crystal	space group	method	volume per atom [Å³ per atom]
VZrSiGe	No. 25	PET-OMat-S (machine-learned potential)	16.5